Simulation summary

According to an independent-particle absorption spectrum (r²SCAN+rVV10, shifted to HSE06's gap), Ba2VSeS4 (space group P-1, No. 2) (gap: HSE06, wavelength: 589, thickness: 500) has a computed energy of the absorption threshold above the fundamental gap of 0.13 eV, a polarization-dependent absorption edge shift of 0.14 eV, a linear absorption coefficient at a wavelength of 589 nm of 0.43 per μm, a photovoltaic efficiency limit for an absorber thickness of 500 nm of 18.7 %, a n at 589 nm of 2.95 and a Δn(589 nm) of 0.226.

According to an independent-particle absorption spectrum (r²SCAN, shifted to HSE06's gap), K2Mg2BiSb (space group P4/nmm, No. 129) (gap: HSE06, wavelength: 589, thickness: 500) has a computed energy of the absorption threshold above the fundamental gap of 0.14 eV, a polarization-dependent absorption edge shift of 0.58 eV, a linear absorption coefficient at a wavelength of 589 nm of 5.01 per μm, a photovoltaic efficiency limit for an absorber thickness of 500 nm of 28.7 %, a n at 589 nm of 3.40 and a Δn(589 nm) of 0.007.

At the an independent-particle absorption spectrum (r²SCAN+U, shifted to HSE06's gap) level, Ca5Fe3O8 (space group F222, No. 22) (gap: HSE06, wavelength: 589, thickness: 500) shows a computed energy of the absorption threshold above the fundamental gap of 1.19 eV, a polarization-dependent absorption edge shift of 0.05 eV, a linear absorption coefficient at a wavelength of 589 nm of 0.00 per μm, a photovoltaic efficiency limit for an absorber thickness of 500 nm of 0.3 %, a n at 589 nm of 2.01 and a Δn(589 nm) of 0.015.

According to an independent-particle absorption spectrum (r²SCAN+rVV10, shifted to HSE06's gap), MgIn2Te4 (magnesium indium telluride) (space group I-4, No. 82) (gap: HSE06, wavelength: 589, thickness: 500) has a computed energy of the absorption threshold above the fundamental gap of 0.04 eV, a n at 589 nm of 3.30 and a Δn(589 nm) of 0.028.

At the an independent-particle absorption spectrum (r²SCAN+rVV10, shifted to HSE06's gap) level, Li6LuSb3 (space group R-3m, No. 166) (gap: HSE06, wavelength: 589, thickness: 500) shows a computed energy of the absorption threshold above the fundamental gap of 0.99 eV, a polarization-dependent absorption edge shift of 0.03 eV, a linear absorption coefficient at a wavelength of 589 nm of 20.23 per μm, a photovoltaic efficiency limit for an absorber thickness of 500 nm of 5.8 %, a n at 589 nm of 3.89 and a Δn(589 nm) of 0.458.

According to an independent-particle absorption spectrum (r²SCAN+rVV10, shifted to G0W0's gap), spinel cadmium indium selenide (gap: G0W0, wavelength: 589, thickness: 500) has a computed energy of the absorption threshold above the fundamental gap of 0.36 eV, a n at 589 nm of 3.03 and a Δn(589 nm) of 0.000.

According to an independent-particle absorption spectrum (r²SCAN+rVV10, shifted to HSE06's gap), InPaO4 (space group C2/c, No. 15) (gap: HSE06, wavelength: 589, thickness: 500) has a computed energy of the absorption threshold above the fundamental gap of 0.09 eV, a polarization-dependent absorption edge shift of 0.11 eV, a linear absorption coefficient at a wavelength of 589 nm of 0.00 per μm, a photovoltaic efficiency limit for an absorber thickness of 500 nm of 0.0 %, a n at 589 nm of 2.23 and a Δn(589 nm) of 0.062.

According to an independent-particle absorption spectrum (r²SCAN+rVV10, shifted to HSE06's gap), La3BiS6 (space group P2_1/m, No. 11) (gap: HSE06, wavelength: 589, thickness: 500) has a computed energy of the absorption threshold above the fundamental gap of 0.46 eV, a polarization-dependent absorption edge shift of 0.69 eV, a linear absorption coefficient at a wavelength of 589 nm of 0.65 per μm and a photovoltaic efficiency limit for an absorber thickness of 500 nm of 16.2 %.

At the an independent-particle absorption spectrum (r²SCAN, shifted to HSE06's gap) level, K2Tl4(CO3)3 (space group Cm) (gap: HSE06, wavelength: 589, thickness: 500) shows a computed energy of the absorption threshold above the fundamental gap of 0.14 eV, a polarization-dependent absorption edge shift of 0.12 eV, a linear absorption coefficient at a wavelength of 589 nm of 0.00 per μm, a photovoltaic efficiency limit for an absorber thickness of 500 nm of 0.0 %, a n at 589 nm of 1.91 and a Δn(589 nm) of 0.196.

At the an independent-particle absorption spectrum (r²SCAN+rVV10, shifted to G0W0's gap) level, Y(BH4)Br2 (space group I222) (gap: G0W0, wavelength: 589, thickness: 500) shows a computed energy of the absorption threshold above the fundamental gap of 0.62 eV, a polarization-dependent absorption edge shift of 0.52 eV, a linear absorption coefficient at a wavelength of 589 nm of 0.00 per μm, a photovoltaic efficiency limit for an absorber thickness of 500 nm of 0.0 %, a n at 589 nm of 1.79 and a Δn(589 nm) of 0.080.

According to an independent-particle absorption spectrum (r²SCAN+rVV10, shifted to HSE06's gap), Ba7O2H7Cl3 (space group R3m, No. 160) (gap: HSE06, wavelength: 589, thickness: 500) has a computed energy of the absorption threshold above the fundamental gap of 1.60 eV, a polarization-dependent absorption edge shift of 0.73 eV, a linear absorption coefficient at a wavelength of 589 nm of 0.00 per μm, a photovoltaic efficiency limit for an absorber thickness of 500 nm of 3.4 %, a n at 589 nm of 1.96 and a Δn(589 nm) of 0.041.

According to an independent-particle absorption spectrum (r²SCAN+rVV10, shifted to HSE06's gap), Ba2LaInSe5 (space group Cmc21) (gap: HSE06, wavelength: 589, thickness: 500) has a computed energy of the absorption threshold above the fundamental gap of 0.14 eV, a polarization-dependent absorption edge shift of 0.14 eV, a linear absorption coefficient at a wavelength of 589 nm of 1.47 per μm and a photovoltaic efficiency limit for an absorber thickness of 500 nm of 20.3 %.

At the an independent-particle absorption spectrum (r²SCAN+rVV10, shifted to HSE06's gap) level, Y2SiIBr (space group P3m1) (gap: HSE06, wavelength: 1310, thickness: 500) shows a computed energy of the absorption threshold above the fundamental gap of 0.47 eV, a polarization-dependent absorption edge shift of 0.57 eV, a linear absorption coefficient at a wavelength of 1310 nm of 12.36 per μm and a photovoltaic efficiency limit for an absorber thickness of 500 nm of 7.1 %.

At the an independent-particle absorption spectrum (r²SCAN+rVV10, shifted to HSE06's gap) level, InCl (indium(I) chloride) (space group Cmcm, No. 63) (gap: HSE06, wavelength: 450, thickness: 500) shows a computed energy of the absorption threshold above the fundamental gap of 0.40 eV, a n at 450 nm of 3.11 and a Δn(450 nm) of 0.492.

According to an independent-particle absorption spectrum (r²SCAN, shifted to HSE06's gap), ordered Na0.4Li0.6BO2 (space group P2_1/c, No. 14) (gap: HSE06, wavelength: 589, thickness: 500) has a computed energy of the absorption threshold above the fundamental gap of 0.26 eV, a n at 589 nm of 1.57 and a Δn(589 nm) of 0.111.

According to an independent-particle absorption spectrum (r²SCAN, shifted to HSE06's gap), YNbO4 (yttrium niobate) (space group P2/c, No. 13) (gap: HSE06, wavelength: 589, thickness: 500) has a computed energy of the absorption threshold above the fundamental gap of 0.44 eV, a polarization-dependent absorption edge shift of 0.13 eV, a linear absorption coefficient at a wavelength of 589 nm of 0.00 per μm, a photovoltaic efficiency limit for an absorber thickness of 500 nm of 0.0 %, a n at 589 nm of 2.15 and a Δn(589 nm) of 0.137.

According to an independent-particle absorption spectrum (r²SCAN+U, shifted to HSE06's gap), KMnVO4 (space group P321, No. 150) (gap: HSE06, wavelength: 589, thickness: 500) has a computed energy of the absorption threshold above the fundamental gap of 0.02 eV, a polarization-dependent absorption edge shift of 0.09 eV, a linear absorption coefficient at a wavelength of 589 nm of 0.00 per μm, a photovoltaic efficiency limit for an absorber thickness of 500 nm of 0.0 %, a n at 589 nm of 1.93 and a Δn(589 nm) of 0.027.

According to an independent-particle absorption spectrum (r²SCAN+rVV10, shifted to HSE06's gap), ZnSc2S4 thiospinel (gap: HSE06, wavelength: 589, thickness: 500) has a computed energy of the absorption threshold above the fundamental gap of 1.16 eV, a polarization-dependent absorption edge shift of 0.00 eV, a linear absorption coefficient at a wavelength of 589 nm of 0.37 per μm and a photovoltaic efficiency limit for an absorber thickness of 500 nm of 12.5 %.

According to an independent-particle absorption spectrum (r²SCAN+rVV10, shifted to HSE06's gap), KCaBi (space group P4/nmm) (gap: HSE06, wavelength: 589, thickness: 500) has a computed energy of the absorption threshold above the fundamental gap of 0.20 eV, a n at 589 nm of 3.39 and a Δn(589 nm) of 0.271.

According to an independent-particle absorption spectrum (r²SCAN, shifted to HSE06's gap), EuB2O3F2 (space group P31m, No. 157) (gap: HSE06, wavelength: 589, thickness: 500) has a computed energy of the absorption threshold above the fundamental gap of 0.30 eV, a polarization-dependent absorption edge shift of 0.03 eV, a linear absorption coefficient at a wavelength of 589 nm of 0.00 per μm, a photovoltaic efficiency limit for an absorber thickness of 500 nm of 0.0 %, a n at 589 nm of 1.67 and a Δn(589 nm) of 0.008.

At the an independent-particle absorption spectrum (r²SCAN+U, shifted to HSE06's gap) level, LiCoVSiO6 (space group C2) (gap: HSE06, wavelength: 589, thickness: 500) shows a computed energy of the absorption threshold above the fundamental gap of 0.06 eV, a n at 589 nm of 2.05 and a Δn(589 nm) of 0.086.

At the an independent-particle absorption spectrum (r²SCAN, shifted to HSE06's gap) level, Mg2ZnP2 (space group P-3m1, No. 164) (gap: HSE06, wavelength: 589, thickness: 500) shows a computed energy of the absorption threshold above the fundamental gap of 1.10 eV, a polarization-dependent absorption edge shift of 0.01 eV, a linear absorption coefficient at a wavelength of 589 nm of 0.00 per μm and a photovoltaic efficiency limit for an absorber thickness of 500 nm of 6.3 %.

According to an independent-particle absorption spectrum (r²SCAN, shifted to HSE06's gap), Na5VO4(SO4) (space group P2_1, No. 4) (gap: HSE06, wavelength: 589, thickness: 500) has a computed energy of the absorption threshold above the fundamental gap of 0.00 eV, a n at 589 nm of 1.60 and a Δn(589 nm) of 0.010.